First-principles data

DFT (r2SCAN) run on inverse perovskite Sc3InN, cadmium at the indium position, substituted fraction x = 1/7 finished: length of lattice vector a = 4.454 Å, mean distance between the dopant and its 12 nearest neighbours = 3.141 Å, lattice volume change on a per-atom basis = -0.036 %
DFT (r2SCAN) run on tetragonal Mn2FeSi (manganese iron silicide) (I4/mmm, #139), neutral manganese vacancy (next to 4 Fe and 4 Mn), 32 atoms/cell (remark: doubtful: the cell may not be fully relaxed) finished: mean outward relaxation of the nearest neighbours around the defect = -0.115 Å, largest atomic shift in the host crystal = 0.120 Å
PET-OMAD-S (machine-learned potential) run on monoclinic Sn4AsTe2S (P2/m, #10), neutral tin vacancy (next to 1 As, 2 S and 3 Te), vs. pure elements, 32 atoms/cell finished: E_f = 0.84 eV
hybrid DFT (HSE06) run on monoclinic GeSi2O6 (C2/c, #15), (010) surface plane, 11.1 Å thick film finished: electron affinity = 3.02 eV
r2SCAN+SOC run on hexagonal Mg4Ir2GeSi (P-6m2, #187), bismuth at the germanium position, substituted fraction x = 1/4 (remark: doubtful: it includes the strain energy of another functional's geometry) finished: substitution energy E_sub = 1.86 eV
DFT (r2SCAN) run on NaCd4As3 (R-3m), (11-20) surface, 6.7 Å film finished: density of states within about 0.2 eV of the Fermi energy = 0.088 states/eV per atom
DFT (r2SCAN) run on hexagonal intermetallic Ru3Ir (P63/mmc, #194), nickel at the ruthenium position, substituted fraction x = 1/18 finished: density of states within about 0.4 eV of the Fermi energy = 0.867 states/eV per atom
DFT (r2SCAN) run on P2WO8 (P-3m1), sheet, 1 layer finished: calculated direct band gap = 1.990 eV
DFT (r2SCAN) run on rhombohedral MgHf2C (magnesium hafnium carbide) (R-3m, #166), (11-20) surface plane, 6.5 Å thick film finished: density of states within about 0.2 eV of the Fermi energy = 0.809 states/eV per atom
DFT (PBEsol) run on triclinic K3NaH4S4 (P1, #1) finished: ρ_calc = 1.349 g/cm3, ⟨dNN⟩ = 1.917 Å, length of lattice vector a = 4.531 Å, b-axis lattice constant = 8.178 Å, c = 9.059 Å, average nearest-neighbor distance around K (CN = 8) = 3.320 Å
DFT (PBEsol) run on tetragonal intermetallic CaAg2Zn2 (I4/mmm, #139), (100) surface plane, 6.3 Å thick film finished: work function = 3.81 eV
DFT (LDA) run on In3Ga2P4Sb (P1) finished: calculated energy gap between occupied and unoccupied states = 0.115 eV
DFT (r2SCAN) run on orthorhombic BaZn2Sb2 (barium zinc antimonide) (Pnma, #62), (010) surface plane, 4.5 Å thick film finished: ⟨dNN⟩ = 2.773 Å, vertical distance between the film's topmost and bottommost nuclei = 2.859 Å, separation of the closest pair of atoms = 2.627 Å
DFT (PBEsol) run on cubic intermetallic MnCo2Sn (Fm-3m, #225), germanium at the cobalt position, 6.25% Ge doping finished: length of lattice vector a = 5.944 Å, mean distance between the dopant and its 8 nearest neighbours = 2.643 Å, lattice volume change on a per-atom basis = 2.238 %
WC run on Ca3Mg4 (I4/mmm), (101) surface, 11.1 Å film finished: work function = 2.43 eV
hybrid DFT (HSE06) run on monoclinic intermetallic Y2PtZn5 (P21/m, #11), gallium at the zinc position (9-fold site), substituted fraction x = 1/20 finished: substitution energy E_sub = -0.49 eV
DFT (PBEsol) run on monoclinic Mg3Zn3S4Se2 (Cm, #8), neutral sulfur vacancy (site 2 of 4), vs. pure elements, 36 atoms/cell finished: E_f = 3.94 eV
DFT (LDA) run on PbSnSe2 (R-3m), (11-20) surface, 8.5 Å film finished: VBM depth below vacuum = 4.62 eV
DFT (r2SCAN) run on tetragonal CsKMg2Sb2 (cesium potassium magnesium antimonide) (P4mm, #99), neutral copper interstitial defect, 24 atoms/cell finished: largest atomic shift in the host crystal = 0.460 Å
DFT (r2SCAN) run on cubic Fe11Si5 (iron silicide) (Pm-3m, #221), cobalt at the iron position (next to 3 Fe and 5 Si), substituted fraction x = 1/22 finished: density of states within about 0.4 eV of the Fermi energy = 0.654 states/eV per atom, spin polarisation near the Fermi level = -1.84 %, total spin magnetic moment of the cell = 30.43 Bohr magnetons, maximum site-projected spin moment = 2.806 Bohr magnetons
DFT (r2SCAN) run on orthorhombic intermetallic FeCoNi4 (Pmm2, #25), neutral cobalt vacancy, 36 atoms/cell finished: mean outward relaxation of the nearest neighbours around the defect = -0.017 Å, largest atomic shift in the host crystal = 0.063 Å
hybrid DFT (HSE06) run on monoclinic intermetallic LaAg5Zn7 (C2, #5), (100) surface plane, 9.1 Å thick film finished: work function = 4.04 eV
DFT (LDA) run on monoclinic Cs2SnZn2Te4 (cesium tin zinc telluride) (C2/m, #12) finished: hole eff. mass (directional harmonic avg.) = 0.774 mₑ
DFT (LDA) run on orthorhombic Ba2CdP2 (barium cadmium phosphide) (Cmc21, #36), (110) surface plane, 12.9 Å thick film finished: calculated direct band gap = 0.678 eV